First-principles data

At the RPBE on rescaled r2SCAN geometries level, an isolated 2.98 nm thick (100) slab of ZrN (Fm-3m) (13-atomic-layer-thick film) shows a density of states at the Fermi level of 0.335 states/(eV atom).

At the RPBE on rescaled PBEsol geometries level, an isolated 2.2 nm thick (111) slab of Ni (Fm-3m) (11-atomic-layer-thick film) shows a density of states at the Fermi level of 1.75 states/(eV atom).

At the PBEsol on rescaled r2SCAN geometries level, an isolated 0.71 nm thick (111) slab of Au (Fm-3m) (3 atomic planes, ordered array of 6.8 F adatoms per nm² on the upper surface) shows an electronic density of states D(E_F) per atom of the conducting material of 0.292 states/(eV atom).

According to r²SCAN, a free-standing 1.45 nm thick (010) film of TiSi (Pnma) (8 atomic layers) has a density of states at the Fermi level of 0.407 states/(eV atom).

At the r²SCAN level, a free-standing [10-10] nanowire (d = 0.74 nm) of Ni2Al3 (P-3m1) (22 atoms/cell, cell formula Al14Ni8) (remark: partly reconstructed from the ideal cut; a lower structure may have been missed) shows an electronic DOS per atom at the Fermi energy (smearing applied, Fermi energy in the bandgap) of 0.151 states/(eV atom).

At the RPBE on rescaled r2SCAN geometries level, an isolated 2.97 nm thick (110) slab of AuAl2 (Fm-3m) (14-atomic-layer-thick film) shows a density of states at the Fermi level of 0.348 states/(eV atom).

At the RPBE on rescaled r2SCAN geometries level, an isolated 1.1 nm thick (100) slab of CuAl2 (I4/mcm) (11-atomic-layer slab with two Al-terminated surfaces, each cleaved 1.09 Å above the underlying Al layer, top side carrying an ordered N adlayer of 3.5 × 10¹⁴ atoms/cm²) (remark: partly reconstructed from the ideal cut) shows an electronic density of states D(E_F) per atom of the conducting material of 0.541 states/(eV atom).

According to r²SCAN, a free-standing [100] nanowire (d = 0.81 nm) of IrSi (Pnma) (20 atoms/cell, cell formula Ir10Si10) (remark: partly reconstructed from the ideal cut) has an electronic DOS per atom at the Fermi energy (smearing applied, Fermi energy in the bandgap) of 0.230 states/(eV atom).